Calculated properties

An H atom (neighbours Zn at 1.58 Å (which has 3 O), Zn at 1.78 Å (4 O); nearest O at 2.64 and 2.94 Å) at an O vacancy holding one H (charge +1; as H on metal; the missing O was bonded to 1 Ga and 2 Zn; nearest metals Zn at 1.6 Å, Zn at 1.9 Å, Ga at 2.8 Å, Ga at 3.2 Å and Ga at 3.4 Å) in amorphous Ga-Zn oxide (Ga:Zn = 1:1) was studied in LAK on r2SCAN geometries (remark: such values missed their lab check, which had only other elements; a learned potential made the glass; includes a lasting rearrangement of the glass), where its quadrupole coupling C_Q of ²H equals 0.062 MHz and its field-gradient asymmetry η equals 0.52.